According to PBEsol, tetragonal CoPd₇ (No. 139) has a transport e-ph coupling strength of minority-spin electrons of 0.47.